Formula & Space group & System & Functional & Remark & Result \\
\hline
Ge(111) with one H on each top Ge atom & - & etch step (*Ge)SiBr3 + Br(g) → *Ge• + SiBr4(g) (Br• breaking the last Si-Ge back bond, from the Si side), 1.25 nm² supercell & RPBE//r²SCAN+rVV10 & not checked against measurements; the gas has taken charge in one state, which semilocal DFT tends to put too low; without the halogen atom's spin-orbit coupling & adsorption energy of the reactant in the initial state, negative when bound -0.24 eV \\
Ru(cyclo-CCHCHCHCH)(C$_{2}$H$_{5}$)(CO)$_{2}$* → Ru(C$_{2}$H$_{5}$)(CO)$_{2}$* + cyclo-CCHCHCHCH* on Ru(10-15) & - & - & harmonic transition-state theory on r²SCAN+rVV10//rev-vdW-DF2 & the same calculation in rev-vdW-DF2 missed its lab check on barriers; an adsorbate's ring lies on the surface, and has nearly left its metal & decadic logarithm of the forward rate coefficient in s⁻¹ at 200 °C 3.8; decadic logarithm of the forward rate coefficient in s⁻¹ at 300 °C 5.6; decadic logarithm of the forward rate coefficient in s⁻¹ at 400 °C 6.8 \\
GaAs & - & nitrogen dopant on an arsenic site next to a hydrogen interstitial defect, M$_{tot}$ = 0 μ_B at q = +1, M$_{tot}$ = 1 μ_B at q = 0 & hybrid DFT (HSE06) & such energies were too low in their lab check & E$_{abs}$ for electron photoemission to the conduction band from q = 0 (vertical) 0.79 eV; classical (Franck-Condon) emission energy for radiative hole capture at charge 0 0.56 eV \\
rhombohedral AlLaO$_{3}$ & R-3c, rhombohedral & strontium dopant on a lanthanum site, M$_{tot}$ = 1 μ_B at q = 0, M$_{tot}$ = 0 μ_B at q = -1 & HISS & - & mass-weighted lattice relaxation ΔQ between the 0 and -1 charge states 2.98 amu^½ Å; largest single-atom relaxation between charge states 0 and -1 0.13 Å \\
coherently strained Al$_{0.25}$Ga$_{0.75}$N on GaN(0001) & - & Al atom (bonded to 1 H at 1.76 Å and 4 N at 1.93 to 2.00 Å; bonded to the added H; 1.6 Å into the Al0.25Ga0.75N from the interface at the Ga face (0001) of GaN) at interstitial H (charge -1; 2.3 Å into the Al0.25Ga0.75N from the interface at the Ga face (0001) of GaN) in a stack & HSE06 ΔSCF & atoms' shifts narrowly missed their lab check; one small model of the interface; the alloy is an ordered stand-in; the frozen core made Al's shifts 12% off in test molecules & Al 2p BE shift vs. the same atom without the defect -0.65 eV \\
a shorted capacitor of polar (Pca21) Hf0.5Zr0.5O2 (001) between N-ended TiN(111) electrodes & - & 8 cation planes thick, ordered alloy, rock-salt TiN strained to fit the film, abrupt single-domain model, polarization counted from cubic fluorite, with 1 O removed for each outermost cation at its top interface, polarized away from the top interface & LDA on r²SCAN+rVV10 geometries & not checked against measurements; an electrode reconstructed in the reference capacitor; includes any change in the interface's reconstruction & uncorrected oxygen removal energy at the stoichiometric interface with respect to O$_{2}$ at 0 K 1.28 eV per O removed \\
Mo(CO)6 adsorbed on amorphous HfO2 with 6.7 F per nm² & - & coverage 0.84 per nm², intact & rev-vdW-DF2//r²SCAN+rVV10 & not checked against measurements; one small patch, and a learned potential made the glass; the surface is metastable, as it has a lower form & E$_{ads}$ (negative for stable adsorption) -0.70 eV \\
a regular Si-O bond near the interface of nitrided SiO2 on Si(001) & - & 0.9 Å into the amorphous SiO2 from interface 1, total charge 0, reaction: among the atoms of Si-O + H2O, a step that breaks O-H and forms Si-O and O-H & HISS + transition-state theory with a kT/h prefactor & one path at one site in one model; a more direct path may be much lower; a higher saddle may be missing; the reactants have a lower arrangement; not checked against measurements & log10(k$_{forward}$ [s⁻¹]), ZPE included, at 125 °C -15.1; log10(k$_{forward}$ [s⁻¹]), ZPE included, at 400 °C -3.5 \\
AlN & - & zinc dopant on an aluminum site next to a missing aluminum atom, M$_{tot}$ = 3 μ_B at q = +1, M$_{tot}$ = 2 μ_B at q = 0 & hybrid DFT (HSE06) & the same atoms are lower as another defect; the spin is unsure; may be a broken-symmetry spin state; such values missed their lab check & relaxation energy in charge state +1, from the equilibrium geometry of charge state 0 0.59 eV; Huang–Rhys factor S for relaxation in charge state +1 from the geometry of charge state 0 14; effective phonon frequency ħΩ for charge state +1 in the +1/0 configuration coordinate diagram 34 meV; relaxation energy in charge state 0, from the equilibrium geometry of charge state +1 0.74 eV; Huang–Rhys factor S for relaxation in charge state 0 from the geometry of charge state +1 14; effective phonon frequency ħΩ for charge state 0 in the +1/0 configuration coordinate diagram 43 meV \\
amorphous InGaZnO4 with 6.9 OH per nm² & - & reaction O-Hf(C5H5)(NMe2)2* + H2O → O-Hf(C5H5)(NMe2)(OH)* + HNMe2 (co-reactant's ligand exchange; following O-H* + HfCp(NMe2)3 → O-Hf(C5H5)(NMe2)2* + HNMe2; the grafted Hf is bonded to two O of the surface), 1.16 nm² cell & RPBE//r²SCAN+rVV10 & r2SCAN+rVV10 missed its lab check on barriers; a higher saddle may lie on the way; a lower path may exist; one patch of a glass that a learned potential made; the path ends above the lowest product, and the step's own rise may be far lower; the saddle may be that of another motion & overall reaction barrier, maximum energy rise from any state to a subsequent state, including product desorption 0.58 eV \\
Ru at the Σ = 9 (114)[1-10] symmetric tilt grain boundary in bcc W & - & solute coverage 1.17 atoms/nm² & DFT (PBEsol) & the same calculation in r2SCAN missed its lab check & most negative segregation energy among the sites, from the most stable site in bulk W (negative = attractive) -1.42 eV \\
Zr-doped 2H-MoSe$_{2}$ (P63/mmc) with 4.17% of Mo sites substituted (6.7×10²⁰ cm⁻³) & - & layered crystal in bulk form, neutral dopant superlattice, r2SCAN+rVV10 cell parameters of the undoped host, SOC excluded & r²SCAN on r²SCAN+rVV10 geometries & not checked against measurements & shift of the lowest split CBM level upon doping -0.013 eV; spectral weight of the lowest level of the split conduction band edge 39 %; dopant-induced shift of the second-lowest CBM sublevel 0.053 eV; spectral weight carried by the second-lowest level arising from the conduction-band-edge splitting 31 %; 3rd-lowest CBM sublevel shift (doped minus undoped) 0.111 eV; SW of the third-lowest conduction-band-edge sublevel 24 % \\
gaseous SnMe(vinyl) & - & name: methyl(vinyl)tin & G0W0@ωB97X-D3(BJ)//ωB97X-D3(BJ) & - & ionisation energy of occupied level 1, counted from the highest, degenerate levels grouped 8.2 eV \\
gaseous SiMe2(OSiMe3)2 & - & name: octamethyltrisiloxane & binary-encounter-Bethe (BEB) theory on G0W0 levels//ωB97X-D3(BJ) & not checked against measurements & σ$_{ion}$ (total, electron impact, 100 eV) 37.1 Å²; σ$_{ion}$ (total, electron impact, 200 eV) 29.1 Å²; σ$_{ion}$ (total, electron impact, 500 eV) 16.9 Å²; σ$_{ion}$ (total, electron impact, 1000 eV) 10.2 Å² \\
bare Nb(110) & - & ordered monolayer of the phosphonic acid C8H19O3P (R-PO(OH)2 → RPO3H* + ½ H2, R = octyl), 4.34 molecules per nm², 1 per cell & r²SCAN+rVV10 on rev-vdW-DF2 geometries & not checked against measurements & average reaction energy per adsorbate (uncoated surface and gas as reference, negative = favourable) -3.93 eV; bare-substrate work function 4.67 eV \\
Ta$_{2}$N & P-31m, trigonal & one Br atom captured by the Ta monovacancy, 7 Ta and 4 N around the Br atom, energy to form the vacancy counted, Br$_{2}$ gas as the Br source, removed Ta placed in a pure Ta reservoir & PBEsol on rescaled r²SCAN geometries & not checked against measurements & solution energy without ZPE correction 4.11 eV; ZPE-corrected solution energy (ZPE from r2SCAN) 4.14 eV \\